According to DFT-r2SCAN, vacancy-mediated Li diffusion in trigonal Nb₂N (P3̄1m) (on Nb's site, paired with a vacancy of Nb) has a Bader charge of Li (at the transition state) of 0.85 e, a magnetic moment of Li (at the transition state) of 0 μB, a relaxation volume (at the transition state) of -6.8 Å³, a shortest Li-N distance (at the transition state) of 2.04 Å and a shortest Li-Nb distance (at the transition state) of 2.65 Å.